Calculated properties

formula  case  theory  ¹⁷O isotropic hyperfine coupling constant [MHz]  ¹⁷O anisotropic hfi parameter (A∥ − a)/2 [MHz]  ¹⁷O quadrupolar coupling constant C_Q [MHz]  site spin magnetisation (Voronoi-cell integration) [electrons]
zincite (zinc monoxide)  pair made of copper incorporated on the zinc sublattice and tin incorporated on the zinc sublattice (CuZn–SnZn), charge +2, spin 1/2, about C1 symmetry, nucleus: O with 1 Cu at 1.90 Å and 3 Zn at 1.97 to 2.00 Å, 1.9 Å from the atom with the most spin  PBEsol on HSE06 geometries  -6.52  -14.0  -1.61  0.084